DFT results

PET-OMat-S (machine-learned potential) gives Cu substituting for Pt in BaPtGe3 in I4mm (1 in 5) a ΔE_sub of 1.49 eV.